Simulation summary

Q: What does r2SCAN+rVV10 give for the reaction B-N + H2O → B-OH + H-N of one molecule with one B-N bond in SiBCN glass (H atomic fraction 8%, model stoichiometry Si28B24N54C8H10) (at one 1.51 Å bond picked as typical, with the attacked B bonded to 2 N and 1 C, and the leaving N to 1 B and 2 Si at angles of 124° and 140° to the bond, in the product) (remark: the glass is a bond-switching model)?
A: The Bader charge of the attacked B is 2.23 e, the Bader charge of the leaving N is -1.98 e, the Bader charge of the molecule's O is -1.45 e and the Bader charge of the transferred H is 0.45 e.